Simulation summary

With LC-ωPBE-D3(BJ)/SMD//B3LYP-D4 with no outer waters, we obtain for the aqueous conversion of [Zn(C2O4)(OH)(H2O)2]⁻ (distorted trigonal bipyramidal, singlet, ligand bound by 2 carboxyl O) to [Zn(C2O4)(OH)(H2O)]⁻ (tetrahedral, singlet, ligand bound by 2 carboxyl O) (balanced by liquid water; ligand, in any protonation state: oxalate) (remark: not checked against measurements) a ΔG°(25 °C) of -8.2 kJ mol⁻¹.
With DD-PBE0 on HSE06 geometries, we obtain for substitutional Fe on the In site in bixbyite diindium trioxide (Ia-3) (charge +1, spin 2, on the In site with 6 O at a mean 2.19 Å, about C2 symmetry, nucleus: In with 6 O at 2.12 to 2.29 Å, 3.33 Å from the atom with the most spin, mean of 2 alike) (remark: the sign means little, as η is near 1) a quadrupolar coupling constant CQ of ¹¹⁵In of 121 MHz.
Calculations on AlCl3 adsorbed on Mo(110), with half a layer of O in threefold hollows (2×1) (coverage 0.89 per nm², reacted: split into AlCl2 (on O) and Cl (on Mo), 1 Al-Cl bond opened) with rev-vdW-DF2 (remark: not checked against measurements; counts from the monomer, though the vapour can be largely dimers; other products may be lower) yield a reactive adsorption energy relative to the gas-phase molecule (negative = exothermic) of -2.60 eV.
With DFT (r2SCAN), we obtain for the H-S pair (H_i–S_O) in quartz (silicon(IV) oxide) (P3221) (charge state +1) (remark: such values missed their lab check) an oxygen 1s initial-state core-level shift (CLS) in binding energy with respect to the pristine crystal, for the one atom with the lower value among 2 inequivalent types 3.4 Å from the center of the defect of 0.72 eV, an initial-state O 1s core-level binding energy shift relative to the pristine crystal for an atom 3.4 Å from the defect center (higher value of 2 inequivalent site types at that distance) of 1.28 eV, an initial-state ΔBE(O 1s) vs. defect-free crystal (single atom at r = 3.5 Å from defect center) of 1.27 eV and an initial-state ΔBE(O 1s) vs. defect-free crystal (single atom at r = 3.6 Å from defect center) of 0.80 eV.
With r²SCAN+rVV10, we obtain for one Zr atom on free-standing pristine monolayer 1H-MoS2 (where it lands) a net Bader charge of Zr of 1.61 e, a Hirshfeld magnetic moment of Zr of 0.00 Bohr magnetons, a net spin magnetization of 0 Bohr magnetons, a shortest Zr–S interatomic distance of 2.30 Å and a shortest Zr–Mo interatomic distance of 3.28 Å.
With harmonic transition-state theory on RPBE//rev-vdW-DF2, we obtain for SiHCl2(ads) → SiCl2(ads) + H(ads) on Si-terminated RhSi(011) (MnP type, axes b < a < c) a log₁₀ of the forward rate constant kf (s⁻¹) at 200 °C of 10.3, a log₁₀ of the forward rate constant kf (s⁻¹) at 300 °C of 10.9, a log₁₀ of the forward rate constant kf (s⁻¹) at 400 °C of 11.3 and a log10 of the reverse rate coefficient in s⁻¹ per surface site at 300 °C, for unit coverages of the reacting species of 9.0.
With LAK on r²SCAN geometries, we obtain for a Ga atom (bonded to 4 O at 1.84 to 1.87 Å) (the lower in coupling of 2 such) in amorphous InGaZnO4 quenched at 270 K/ps (pristine, quenched model 2) (remark: such values missed their lab check; a learned potential made the glass) a C_Q (e²qQ/h) of ⁷¹Ga of -9.4 MHz.
Calculations on Si-for-Se substitution in a freestanding 2H-phase MoSe2 monolayer with hybrid DFT (HSE06) yield a most stable charge state for EF at midgap of 0.00 e, a highest thermodynamically stable charge state of 0.00 e and a most negative stable charge state of -1 e.